Computed values

| Crystal | Space group | Case | Functional | Result |
|---|---|---|---|---|
| cobalt nickel silicide (CoNiSi$_{2}$) | No. 123 | -3.6% (100) biaxial strain | DFT (LDA) | density of states within about 0.2 eV of the Fermi level 0.560 states/eV per atom; energy relative to the unstrained cell 8.130 meV/atom; mean in-plane stress, positive in tension -2.345 GPa |
| cesium sodium cobalt fluoride (Cs$_{2}$NaCoF$_{6}$) | No. 166 | +1% biaxial strain in (0001), no Poisson relaxation | r²SCAN+rVV10 | net moment 0.40 μB per atom |